First-principles data

1. tetragonal IrInO4(110) in I41md, No. 109, 9.3 Å film: optB88-vdW valence band maximum below the vacuum level 6.3 eV
2. PNO in I212121, neutral N vacancy, 48-atom cell: GAM total spin magnetic moment of the cell 1 μB, largest atomic spin magnetic moment 0.225 μB
3. orthorhombic Mg2InBi in Pmmn, No. 59, Cd_In, 1 in 8: N12 density of states within about 0.4 eV of the Fermi energy 0.444 states/eV per atom
4. orthorhombic TiNi2CuAl2 in Amm2, No. 38: MACE-MPA-0 (machine-learned potential) formation energy from the elements -0.4 eV/atom
5. hexagonal InGaSeTe in P63mc, No. 186, sheet, 2 layers: DFT-LDA (remark: doubtful) valence band maximum below the vacuum level 5.8 eV
6. Ti3Pd4In2 in P-3m1, (10-10) surface, 15.4 Å film: GGA-PBEsol magnetization M 0.1 μ_B/atom
7. tetragonal V8Cr(101) in I4/mmm, No. 139, 8.4 Å film: r²SCAN E_vac − EF 3.8 eV
8. γ-copper(II) molybdate, N_O (site 6 of 12), 1 in 24: GGA-PBEsol (remark: doubtful) substitution energy 4.0 eV
9. Zr3In, (0001) film, about 10 Å thick: HISS E_vac − EF 4.1 eV
10. Pu2RuOsB8 in Amm2: PET-OMat-S (machine-learned potential) (remark: not the ground state) GH 173.6 GPa, modulus of elasticity (Hill average) 414.3 GPa, Γ-point frequency of the computational cell's topmost phonon branch 855.9 cm-1, mixing energy relative to PuOsB4 and PuRuB4 in the Cmmm structure -1.406 meV per atom, ν_VRH 0.193, longitudinal sound velocity vl (polycrystalline) 6.249 km/s
11. cubic KNa2Sb(110) in Fm-3m, No. 225, 13.6 Å film: vdW-DF-cx valence band maximum below the vacuum level 2.7 eV
12. ilmenite-type CuVO3 in R-3, No. 148: HSE calculated widest gap in the density of states around EF 1.737 eV, calculated occupied-unoccupied gap 1.737 eV
13. Ba3Co4Ge4 in I-43m, neutral Ba vacancy, 33-atom cell: GGA-PBEsol density of states within about 0.4 eV of the Fermi energy 0.853 states/eV per atom
14. tetragonal Mg14InGa in P4/mmm, No. 123, Al_Ga, 1 in 4: BEEF-vdW (remark: doubtful: it includes the strain energy of another functional's geometry) substitution energy 0.3 eV
15. orthorhombic AuIn3(100) in Pmmn, No. 59, 10.4 Å film: r²SCAN calculated VBM–CBM gap 0.0 eV
16. tetragonal TiCrN in P4/nmm, No. 129, v_N×, 24-atom cell: r²SCAN-L density of states within about 0.4 eV of the Fermi energy 0.565 states/eV per atom